r²SCAN gives BaLuHO2 [#154] an electronic contribution to the dielectric constant from r2SCAN of 4.12. r²SCAN gives Na3TlF6 [#14] an electronic contribution to the dielectric constant from r2SCAN of 2.14. r²SCAN gives PKU-5 (Al4B6O15) an electronic contribution to the dielectric constant from r2SCAN of 2.58. r²SCAN predicts that Na3Al2V3O12 [#230] has an electronic contribution to the dielectric constant from r2SCAN of 3.51. r²SCAN predicts that Ba2GaSbO6 [#225] has an electronic contribution to the dielectric constant from r2SCAN of 4.57. r²SCAN predicts that CuAl3P2Se2 [P-4m2] has an electronic contribution to the dielectric constant from r2SCAN of 7.15. r²SCAN predicts that ordered CuAlSe0.5S1.5 [#5] has an electronic contribution to the dielectric constant from r2SCAN of 6.23. r²SCAN gives BeGa2Se4 [#121] an electronic contribution to the dielectric constant from r2SCAN of 6.81.